Simulation summary

[DFT-PBEsol] L12 Fe3Pt (space group Pm-3m), Cr substituting for Pt, 1 in 8 (remark: doubtful): ΔE_sub = 0.64 eV
[hybrid DFT (HSE06)] Ga7Cu2Y3 (space group No. 12), Zn_{Ga} (7-fold site), 1 out of 21 (remark: doubtful: it includes the strain energy of another functional's geometry): ΔE_sub = 0.27 eV
[r2SCAN+rVV10] Au2Ti (space group No. 139), Pt_{Ti}, 1 out of 9: ΔE_sub = 2.08 eV
[DFT-PBEsol] antiperovskite InSc3N (space group No. 221), W_{In}, 1 out of 8: ΔE_sub = 3.51 eV
[hybrid DFT (HSE06)] tetragonal yttrium dicarbide, W_{Y}, 1 out of 16: ΔE_sub = 4.70 eV
[HSE06+D3(BJ)] Mo2Nb2S3Se5 (space group No. 8), P_{Se} (site 1 of 5), 1 out of 15 (remark: doubtful: it includes the strain energy of another functional's geometry): ΔE_sub = 1.66 eV
[DFT-PBEsol] Zr5Pb3S (space group P63/mcm), P substituting for S, 1 in 4: ΔE_sub = 0.50 eV
[hybrid DFT (HSE06)] ZrGa2-type Al2Ti, Sn_{Al} (site 1 of 3), 1 out of 24 (remark: doubtful: it includes the strain energy of another functional's geometry): ΔE_sub = 0.90 eV
[WC] HgCdS2 (space group No. 26), Te_{S} (site 2 of 2), 1 out of 16 (remark: doubtful: it includes the strain energy of another functional's geometry): ΔE_sub = 0.50 eV
[hybrid DFT (HSE06)] AlGa4Sb5 (space group No. 119), Ge_{Sb} (site 1 of 3), 1 out of 15: ΔE_sub = 1.07 eV
[hybrid DFT (HSE06)] TiVRu (space group I4mm), Hf substituting for Ti, 1 in 9: ΔE_sub = 0.63 eV
[DFT (r2SCAN)] ZnBeSi2P4 (space group No. 82), In_{Zn}, 1 out of 5: ΔE_sub = 1.58 eV
[MACE-MPA-0 (machine-learned potential)] rhombohedral lanthanum gallate (space group No. 167), Y_{La}, 1 out of 6: ΔE_sub = 0.30 eV
[DFT (r2SCAN)] B2 PdCu (space group Pm-3m), Au substituting for Pd, 1 in 16: ΔE_sub = -0.16 eV
[DFT-PBEsol] CuLaO3 (space group No. 74), Pd_{Cu}, 1 out of 8: ΔE_sub = 0.23 eV
[optB88-vdW] Al2NbTi3C2 (space group No. 156), Hf_{Nb}, 1 out of 4 (remark: doubtful: it includes the strain energy of another functional's geometry): ΔE_sub = -0.22 eV
[rVV10] Ta2WMoS8 (space group P3m1), Y substituting for Ta (site 1 of 2), 1 in 6: ΔE_sub = 0.30 eV
[SevenNet-l3i5 (machine-learned potential)] C40 chromium disilicide, Ag_{Si}, 1 out of 18: ΔE_sub = 2.23 eV
[r2SCAN+D3(BJ)-ATM] In2Ag2SiS6 (space group No. 9), Al_{Si}, 1 out of 4 (remark: doubtful: it includes the strain energy of another functional's geometry): ΔE_sub = 0.23 eV
[DFT (r2SCAN)] BiTeO4 (space group P1), As substituting for Bi (site 3 of 3), 1 in 8: ΔE_sub = 0.65 eV
[PET-OMat-S (machine-learned potential)] CaCoNiGe2 (space group I-4m2), Fe substituting for Co, 1 in 5: ΔE_sub = 0.26 eV
[DFT-PBEsol] chalcopyrite cadmium tin arsenide, Mg_{Cd}, 1 out of 8: ΔE_sub = -0.73 eV
[DFT-PBEsol] GaCdCuS3 (space group No. 8), P_{S} (next to 2 Cd, 1 Cu and 1 Ga), 1 out of 18: ΔE_sub = 1.53 eV
[hybrid DFT (HSE06)] Zr4ScN4 (space group No. 87), P_{N}, 1 out of 16: ΔE_sub = 2.47 eV